{"compound": "an adlayer of C2H5 on Al-terminated Ni2Al3(10-11)", "system": "1.21 nm² cell", "method": "rev-vdW-DF2", "remark": "not checked against measurements", "average formation energy per adsorbate at a coverage of 0.8 nm⁻², relative to gas-phase CH4 and H2 [eV]": 0.47, "average formation energy per adsorbate at a coverage of 2.5 nm⁻², relative to gas-phase CH4 and H2 [eV]": 0.52, "average formation energy per adsorbate at a coverage of 3.3 nm⁻², relative to gas-phase CH4 and H2 [eV]": 0.52, "average formation energy per adsorbate at a coverage of 4.1 nm⁻², relative to gas-phase CH4 and H2 [eV]": 0.54, "average formation energy per adsorbate at a coverage of 5.0 nm⁻², relative to gas-phase CH4 and H2 [eV]": 0.65, "average formation energy per adsorbate at a coverage of 5.8 nm⁻², relative to gas-phase CH4 and H2 [eV]": 0.75}